First-principles data

Task: estimate the DFT-r2SCAN result for tetragonal K$_{2}$TiFCl$_{4}$ [P4/mmm, No. 123].
Answer: largest local spin magnetic moment μ$_{spin}$ 0.875 Bohr magnetons and median optical transition energy 10.20 eV

Q: What does Stillinger-Weber (force field) give for trigonal ordered Hg$_{0.375}$Zn$_{0.625}$S$_{0.625}$Se$_{0.375}$ [P3m1, No. 156] (+1% (0001) biaxial strain)?
A: The volume per atom is 23.0 Å^3/atom.

Task: estimate the PET-OMAD-S (machine-learned potential) result for rhombohedral In$_{6}$AlAs$_{5}$Sb$_{2}$ [R3m, No. 160].
Answer: volume per atom 29.2 Å^3/atom

Q: What does optB88-vdW give for monoclinic ZrSn$_{2}$PtSe$_{8}$ [P2/m, No. 10] (remark: doubtful: it includes the strain energy of another functional's geometry)?
A: The ΔE$_{f}$ is -0.56 eV per atom.

Q: What does DFT-HSE06 give for rhombohedral Ge$_{4}$P$_{5}$N$_{3}$ [R3, No. 146]?
A: The theoretical band gap is 0.00 eV.

Q: What does HSE06@PBE give for tetragonal ordered Na$_{0.5}$Li$_{0.5}$Sn$_{2}$Cl$_{5}$ [I422, No. 97] (external pressure of 6 GPa)?
A: The theoretical band gap is 3.48 eV.

Q: What does mBEEF give for orthorhombic CrHfTaC$_{3}$ [Imm2, No. 44]?
A: The DOS within ~0.2 eV of E$_{F}$ is 0.226 states/eV per atom, the degree of spin polarisation around E$_{F}$ is 34.52 % and the largest local spin magnetic moment μ$_{spin}$ is 2.646 Bohr magnetons.

Task: estimate the DFT-PBEsol result for Cr2O3 [Immm] (spins 120° spiral).
Answer: average nearest-neighbor distance ⟨d$_{NN}$⟩ 1.968 Å

Q: What does DFT-HSE06 give for cubic In$_{3}$GeN [Pm$\bar{3}$m, No. 221] (external pressure of 12 GPa)?
A: The DOS within ~0.2 eV of E$_{F}$ is 0.135 states/eV per atom.

Task: estimate the r²SCAN+D4 result for tetragonal CTe$_{2}$ [P4$_{2}$/mnm, No. 136].
Answer: m$_{h}$* (harmonic average over directions) 0.537 m_e

Q: What does rVV10 give for tetragonal ordered Sn$_{0.75}$Si$_{0.25}$ [I$\bar{4}$2d, No. 122]?
A: The ΔE$_{f}$ is 0.20 eV per atom.

Q: What does DFT-r2SCAN give for tetragonal FeMnAl$_{2}$ [P4/mmm, No. 123] (remark: doubtful: it relaxed to a cell whose proportions differ from the given one's by over 8%)?
A: The volume per atom is 13.3 Å^3/atom.